First-principles data

W_6 cluster on the clean m-HfO$_{2}$($\bar{1}$11) surface (lowest form found, unreacted with the surface) was studied in r2SCAN+rVV10 (remark: this method missed its lab check; rests on an intact structure that is metastable against reacting with the surface), where its binding energy per atom relative to isolated adatoms (positive = bound) equals 3.17 eV, its energy cost of splitting off one atom as an isolated adatom equals 3.91 eV, its dissociation energy into adsorbed 4-atom and 2-atom clusters equals 4.52 eV and its dissociation energy into adsorbed 3-atom and 3-atom clusters equals 4.97 eV.
Within HSE06 on r2SCAN geometries, a Zn atom (bonded to 3 O; to 4 O without the defect; 1.66 Å from the defect) at an O vacancy (charge 0; the missing O was bonded to 4 Zn; nearest metals Zn at 1.4 Å, Zn at 1.7 Å, Zn at 2.1 Å, Zn at 2.5 Å and Zn at 3.6 Å) in amorphous In-Zn oxide (In:Zn = 1:5) (remark: such values missed their lab check; a learned potential made the glass) is found to have a ⁶⁷Zn C_Q of -17.1 MHz.